{"compound": "rock salt MgO", "system": "K(Mg) center, charge -1", "method": "hybrid DFT (HSE06)", "distance from K to O (the 6 nearest O) [Å]": 2.29, "stretching force constant between K and O (the 6 nearest O) [eV/Å²]": 6.6}